Simulation summary

compound & space group & method & result \\
\hline
tetragonal Cr8Fe3MgO16 & No. 115 & r²SCAN+U & rms displacement along one axis at 298 K (Mg) 0.069 Å; rms displacement along one axis at 298 K (Fe) 0.079 Å; rms displacement along one axis at 298 K (Cr) 0.058 Å; rms displacement along one axis at 298 K (O) 0.068 Å \\
ramsdellite-type TiO2 & - & r2SCAN & rms displacement along one axis at 298 K (Ti) 0.077 Å; rms displacement along one axis at 298 K (O) 0.076 Å \\
monoclinic Ag3AsO4 & No. 15 & r2SCAN & rms displacement along one axis at 298 K (Ag) 0.147 Å; rms displacement along one axis at 298 K (As) 0.113 Å; rms displacement along one axis at 298 K (O) 0.139 Å \\
trigonal IrK2F6 & No. 164 & r2SCAN & rms displacement along one axis at 298 K (K) 0.148 Å; rms displacement along one axis at 298 K (Ir) 0.111 Å; rms displacement along one axis at 298 K (F) 0.159 Å \\
hexagonal ZnMg2BN3 & No. 194 & r2SCAN & rms displacement along one axis at 298 K (Mg) 0.081 Å; rms displacement along one axis at 298 K (Zn) 0.083 Å; rms displacement along one axis at 298 K (B) 0.082 Å; rms displacement along one axis at 298 K (N) 0.082 Å \\
Ba3CaSe4 & Cmmm & r²SCAN+rVV10 & rms displacement along one axis at 298 K (Ba) 0.100 Å; rms displacement along one axis at 298 K (Ca) 0.114 Å; rms displacement along one axis at 298 K (Se) 0.106 Å \\
Ba7Al(BO3)6 & R-3 & r2SCAN & rms displacement along one axis at 298 K (Ba) 0.103 Å; rms displacement along one axis at 298 K (Al) 0.082 Å; rms displacement along one axis at 298 K (B) 0.090 Å; rms displacement along one axis at 298 K (O) 0.108 Å \\
Cr2AlC & R-3m & r2SCAN & rms displacement along one axis at 298 K (Cr) 0.061 Å; rms displacement along one axis at 298 K (Al) 0.081 Å; rms displacement along one axis at 298 K (C) 0.066 Å \\
L21 AlTaFe2 & - & r2SCAN & rms displacement along one axis at 298 K (Fe) 0.052 Å; rms displacement along one axis at 298 K (Ta) 0.047 Å; rms displacement along one axis at 298 K (Al) 0.059 Å \\
cubic PtCa6O8 & No. 225 & r2SCAN & rms displacement along one axis at 298 K (Ca) 0.073 Å; rms displacement along one axis at 298 K (Pt) 0.056 Å; rms displacement along one axis at 298 K (O) 0.075 Å \\
rhombohedral Ba3LiSbO6 & No. 167 & r2SCAN & rms displacement along one axis at 298 K (Li) 0.210 Å; rms displacement along one axis at 298 K (Ba) 0.086 Å; rms displacement along one axis at 298 K (Sb) 0.067 Å; rms displacement along one axis at 298 K (O) 0.109 Å \\
orthorhombic V2BaK4S8 & No. 72 & r²SCAN+rVV10 & rms displacement along one axis at 298 K (K) 0.167 Å; rms displacement along one axis at 298 K (Ba) 0.116 Å; rms displacement along one axis at 298 K (V) 0.108 Å; rms displacement along one axis at 298 K (S) 0.144 Å \\
orthorhombic IrTiSi & No. 62 & r2SCAN & rms displacement along one axis at 298 K (Ti) 0.074 Å; rms displacement along one axis at 298 K (Ir) 0.058 Å; rms displacement along one axis at 298 K (Si) 0.066 Å \\
orthorhombic MnZnMg14O16 & No. 47 & r²SCAN+U & rms displacement along one axis at 298 K (Mg) 0.064 Å; rms displacement along one axis at 298 K (Zn) 0.066 Å; rms displacement along one axis at 298 K (Mn) 0.062 Å; rms displacement along one axis at 298 K (O) 0.064 Å \\
high-temperature WLa2O6 & - & r2SCAN & rms displacement along one axis at 298 K (La) 0.080 Å; rms displacement along one axis at 298 K (W) 0.067 Å; rms displacement along one axis at 298 K (O) 0.100 Å \\
Gd3Bi5O12 & I-43m & r2SCAN & rms displacement along one axis at 298 K (Gd) 0.082 Å; rms displacement along one axis at 298 K (Bi) 0.079 Å; rms displacement along one axis at 298 K (O) 0.099 Å \\